Task: estimate the r2SCAN result for a substitutional As impurity at the Ir site (As_Ir) in L12 VIr₃ (4.17% As).
Answer: lattice constant a 3.814 Å, mean distance from the doped site to its 12 nearest neighbours 2.737 Å and change in volume per atom 0.326 %